DFT results

Ag3 Br3 Fr2 I2 (space group C2/m) by r2SCAN+SOC → formation energy per atom -1.09 eV atom⁻¹